| formula | space group | case | functional | result |
|---|---|---|---|---|
| WIrNiSi₃ | Pmm2, No. 25 | - | HISS | electronic density of states near the Fermi level (within about 0.4 eV) 0.393 states/eV per atom |
| Hf3ZrZn2N2 | Cm | - | r2SCAN meta-GGA | electronic density of states near the Fermi level (within about 0.4 eV) 0.380 states/eV per atom; max. Γ phonon freq. (computed cell) 547.6 cm-1; enthalpy of mixing ΔH_mix from the R3̄m end members Hf₂ZnN and Zr₂ZnN -4.465 meV/atom |
| Re₃C | P6̄m2, No. 187 | - | vdW-DF3-opt2 | electronic density of states near the Fermi level (within about 0.4 eV) 0.440 states/eV per atom |
| Cr₂InGaO₈ | Imm2, No. 44 | - | DFT (PBEsol) | electronic density of states near the Fermi level (within about 0.4 eV) 0.363 states/eV per atom; spin polarization near EF 91.85 %; highest spin magnetic moment among all atomic sites 1.152 Bohr magnetons |
| TaTi5C3N3 | P4mm | - | HSE06 hybrid DFT | electronic density of states near the Fermi level (within about 0.4 eV) 0.257 states/eV per atom |
| Ti2CoNi3Al6 | I4mm | - | PBEsol+SOC | electronic density of states near the Fermi level (within about 0.4 eV) 0.643 states/eV per atom |
| Cd₃HgO₄ | P2/m, No. 10 | - | rVV10 | electronic density of states near the Fermi level (within about 0.4 eV) 0.211 states/eV per atom; max. Γ phonon freq. (computed cell) 369.9 cm-1; enthalpy of mixing ΔH_mix from the Pnma end members HgO and CdO 34.84 meV/atom |
| Ti6Mn3Al2Tl | Cmmm | on the lattice of Ti6Mn3TlIn2 | HISS+SOC | electronic density of states near the Fermi level (within about 0.4 eV) 0.327 states/eV per atom |
| Pd₆In₃Tl₂Ga | Cmmm, No. 65 | - | HSE06 hybrid DFT | electronic density of states near the Fermi level (within about 0.4 eV) 0.278 states/eV per atom |
| RuAl | R3̄m, No. 166 | - | DFT-LDA | electronic density of states near the Fermi level (within about 0.4 eV) 0.754 states/eV per atom |
| Mg₂TaAlB₈ | P6/mmm, No. 191 | - | r2SCAN meta-GGA | electronic density of states near the Fermi level (within about 0.4 eV) 0.141 states/eV per atom |
| CoPd₂Al₃ | P3̄m1, No. 164 | - | LAK | electronic density of states near the Fermi level (within about 0.4 eV) 0.549 states/eV per atom |
| Zn₃PdCu₄ | Im3̄m, No. 229 | - | r2SCAN meta-GGA | electronic density of states near the Fermi level (within about 0.4 eV) 0.287 states/eV per atom; max. Γ phonon freq. (computed cell) 254.4 cm-1 |
| Al3N2As | P3m1 | - | r2SCAN-L | electronic density of states near the Fermi level (within about 0.4 eV) 0.126 states/eV per atom |
| TaWMo₂S₈ | P3m1, No. 156 | (0001)-plane biaxial strain: +1.5% | HSE06+D3(BJ) | electronic density of states near the Fermi level (within about 0.4 eV) 0.150 states/eV per atom; strain energy Es 7.593 meV/atom; mean in-plane normal stress in the tension-positive convention 4.654 GPa |
| Hg₅Sn₃Se₈ | R3̄m, No. 166 | - | EV93 | electronic density of states near the Fermi level (within about 0.4 eV) 0.297 states/eV per atom |